First-principles data

BaLaBi2Se6 (space group P21/c) by r²SCAN+rVV10 → Ba 5p orbital occupancy per atom 6.0, occupied Ba 5p band center relative to the valence band maximum -13.32 eV, La 5d orbital occupancy per atom 1.8, La 4f orbital occupancy per atom 0.2, occupied La 4f band center relative to the valence band maximum -1.88 eV, Bi 6s orbital occupancy per atom 1.9
KTiVF6 (space group C2/c) by r²SCAN+U → F 2p orbital occupancy per atom 5.6, occupied F 2p band center relative to the valence band maximum -6.23 eV
tetragonal Mg₆PdIn (space group P4/mmm) by r2SCAN → Pd 4d orbital occupancy per atom 9.7, EF-referenced center of mass of the occupied Pd 4d partial DOS -3.15 eV, In 5s orbital occupancy per atom 1.7, EF-referenced center of mass of the occupied In 5s partial DOS -5.60 eV, In 5p orbital occupancy per atom 3.6, EF-referenced center of mass of the occupied In 5p partial DOS -2.53 eV
trigonal InHfSbO₆ (space group P3̄1c) by r2SCAN → In 5s orbital occupancy per atom 0.5, occupied In 5s band center relative to the valence band maximum -4.96 eV, In 5p orbital occupancy per atom 0.7, occupied In 5p band center relative to the valence band maximum -3.30 eV, Hf 5d orbital occupancy per atom 1.6, occupied Hf 5d band center relative to the valence band maximum -3.01 eV
orthorhombic CeCoOs (space group Imma) by r2SCAN → Ce 5d orbital occupancy per atom 2.6, EF-referenced center of mass of the occupied Ce 5d partial DOS -2.80 eV, Ce 4f orbital occupancy per atom 1.1, EF-referenced center of mass of the occupied Ce 4f partial DOS -1.02 eV, Co 3d orbital occupancy per atom 7.7, EF-referenced center of mass of the occupied Co 3d partial DOS -2.25 eV
monoclinic AuZn₁₁In (space group C2/m) by r2SCAN → Au 5d orbital occupancy per atom 9.7, EF-referenced center of mass of the occupied Au 5d partial DOS -5.61 eV, Zn 3d orbital occupancy per atom 10, EF-referenced center of mass of the occupied Zn 3d partial DOS -7.91 eV, In 5s orbital occupancy per atom 1.8, EF-referenced center of mass of the occupied In 5s partial DOS -4.89 eV
tetragonal YScCu₂ (space group P4/mmm) by r2SCAN → Y 4d orbital occupancy per atom 2.4, EF-referenced center of mass of the occupied Y 4d partial DOS -2.16 eV, Sc 3d orbital occupancy per atom 1.8, EF-referenced center of mass of the occupied Sc 3d partial DOS -1.68 eV, Cu 3d orbital occupancy per atom 9.7, EF-referenced center of mass of the occupied Cu 3d partial DOS -3.24 eV
cubic NbNi₄Pd (space group F4̄3m) by r2SCAN → Nb 4d orbital occupancy per atom 4.3, EF-referenced center of mass of the occupied Nb 4d partial DOS -2.93 eV, Ni 3d orbital occupancy per atom 8.8, EF-referenced center of mass of the occupied Ni 3d partial DOS -2.11 eV, Pd 4d orbital occupancy per atom 9.3, EF-referenced center of mass of the occupied Pd 4d partial DOS -3.28 eV
VCoRhGa (space group F-43m) by r2SCAN → Ga 4s orbital occupancy per atom 1.2, EF-referenced center of mass of the occupied Ga 4s partial DOS -7.83 eV, Ga 4p orbital occupancy per atom 2.6, EF-referenced center of mass of the occupied Ga 4p partial DOS -3.85 eV
tetragonal Ac₃O₄I (space group P4/mmm) by r2SCAN → I 5p orbital occupancy per atom 5.3, occupied I 5p band center relative to the valence band maximum -2.24 eV
tetragonal La₂NiRh₄Ge₃ (space group P4̄m2) by r2SCAN → Rh 4d orbital occupancy per atom 8.4, EF-referenced center of mass of the occupied Rh 4d partial DOS -2.80 eV, Ge 4s orbital occupancy per atom 1.4, EF-referenced center of mass of the occupied Ge 4s partial DOS -9.27 eV, Ge 4p orbital occupancy per atom 2.8, EF-referenced center of mass of the occupied Ge 4p partial DOS -3.53 eV
monoclinic MgMn₂(PO₄)₂ (space group C2/c) by r²SCAN+U → Mn 3d orbital occupancy per atom 5.2, occupied Mn 3d band center relative to the valence band maximum -2.47 eV, P 3p orbital occupancy per atom 1.0, occupied P 3p band center relative to the valence band maximum -6.43 eV, O 2p orbital occupancy per atom 5.1, occupied O 2p band center relative to the valence band maximum -4.19 eV
triclinic Na₂TlNbBr₈ (space group P1̄) by r²SCAN+rVV10 → Tl 6s orbital occupancy per atom 1.9, occupied Tl 6s band center relative to the valence band maximum -3.81 eV, Tl 6p orbital occupancy per atom 0.9, Nb 4d orbital occupancy per atom 3.6, Br 4p orbital occupancy per atom 5.4, occupied Br 4p band center relative to the valence band maximum -2.27 eV
TlLaP2S6 (space group P21/c) by r²SCAN+rVV10 → P 3p orbital occupancy per atom 2.9, S 3p orbital occupancy per atom 4.5, occupied S 3p band center relative to the valence band maximum -2.32 eV
trigonal K₄MnMo₄O₁₅ (space group P3̄) by r²SCAN+U → K 3p orbital occupancy per atom 6.0, occupied K 3p band center relative to the valence band maximum -11.87 eV, Mn 3d orbital occupancy per atom 5.1, occupied Mn 3d band center relative to the valence band maximum -1.88 eV, Mo 4d orbital occupancy per atom 3.4, occupied Mo 4d band center relative to the valence band maximum -4.54 eV
V5WMo4 (space group P4/mmm) by r2SCAN → V 3d orbital occupancy per atom 3.9, EF-referenced center of mass of the occupied V 3d partial DOS -1.60 eV, W 5d orbital occupancy per atom 5.0, EF-referenced center of mass of the occupied W 5d partial DOS -2.23 eV, Mo 4d orbital occupancy per atom 5.4, EF-referenced center of mass of the occupied Mo 4d partial DOS -2.13 eV
orthorhombic KPbIF₂ (space group Cmcm) by r2SCAN → K 3p orbital occupancy per atom 6.0, occupied K 3p band center relative to the valence band maximum -12.00 eV, Pb 6s orbital occupancy per atom 1.9, occupied Pb 6s band center relative to the valence band maximum -5.92 eV, Pb 6p orbital occupancy per atom 0.9, occupied Pb 6p band center relative to the valence band maximum -3.38 eV
monoclinic C₈H₁₂Cl₃N₅Os (space group C2/c) by r²SCAN+rVV10 → Os 5d orbital occupancy per atom 5.6, occupied Os 5d band center relative to the valence band maximum -4.02 eV, C 2p orbital occupancy per atom 2.8, occupied C 2p band center relative to the valence band maximum -4.76 eV, N 2p orbital occupancy per atom 3.4, occupied N 2p band center relative to the valence band maximum -5.46 eV
trigonal K₂Pt(CN)₆ (space group P3̄1m) by r2SCAN → K 3p orbital occupancy per atom 6.0, occupied K 3p band center relative to the valence band maximum -9.64 eV, Pt 5d orbital occupancy per atom 8.2, occupied Pt 5d band center relative to the valence band maximum -3.84 eV, C 2p orbital occupancy per atom 2.6, occupied C 2p band center relative to the valence band maximum -1.89 eV
VMoSe2S2 (space group P-6m2) by r²SCAN+rVV10 → V 3d orbital occupancy per atom 3.7, EF-referenced center of mass of the occupied V 3d partial DOS -2.86 eV, Mo 4d orbital occupancy per atom 5.2, EF-referenced center of mass of the occupied Mo 4d partial DOS -2.68 eV, Se 4p orbital occupancy per atom 4.2, EF-referenced center of mass of the occupied Se 4p partial DOS -3.19 eV
triclinic Pd₄Sb (space group P1̄) by r2SCAN → Pd 4d orbital occupancy per atom 9.4, EF-referenced center of mass of the occupied Pd 4d partial DOS -2.77 eV, Sb 5s orbital occupancy per atom 1.5, EF-referenced center of mass of the occupied Sb 5s partial DOS -10.48 eV, Sb 5p orbital occupancy per atom 3.1, EF-referenced center of mass of the occupied Sb 5p partial DOS -4.73 eV
orthorhombic Rb₂ZnCrS₄ (space group Fddd) by r²SCAN+rVV10 → Rb 4p orbital occupancy per atom 6.0, occupied Rb 4p band center relative to the valence band maximum -10.81 eV, Zn 3d orbital occupancy per atom 10, occupied Zn 3d band center relative to the valence band maximum -6.68 eV, Cr 3d orbital occupancy per atom 4.8, occupied Cr 3d band center relative to the valence band maximum -2.57 eV
monoclinic Sc₂PdGe₂ (space group C2/m) by r2SCAN → Ge 4p orbital occupancy per atom 3.2, EF-referenced center of mass of the occupied Ge 4p partial DOS -3.17 eV
GeV4Se8 (space group I-4m2) by r2SCAN → Ge 4s orbital occupancy per atom 1.4, EF-referenced center of mass of the occupied Ge 4s partial DOS -9.70 eV, Ge 4p orbital occupancy per atom 2.1, V 3d orbital occupancy per atom 3.7, EF-referenced center of mass of the occupied V 3d partial DOS -1.92 eV, Se 4p orbital occupancy per atom 4.5